Calculated properties

[r2SCAN+rVV10] GdBi23TeSe29S6 (Cm): volume = 29.9 Å³/atom
[r²SCAN] W3B2C2 (P63/mmc): volume = 9.9 Å³/atom
[r²SCAN] KHf2Au3Ga3 (P-6m2): volume = 21.2 Å³/atom
[r2SCAN+rVV10] Ga7As3O18 (P-1): volume = 9.6 Å³/atom
[r2SCAN+rVV10] CdSe2 (Pnnm): volume = 25.1 Å³/atom
[rev-vdW-DF2] Pm4C2O (R-3m): volume = 20.4 Å³/atom
[HSE] PbCu2O3 (Pmmn): volume = 17.3 Å³/atom
[r²SCAN] ZrW3O8 (P6_3mc): volume = 12.3 Å³/atom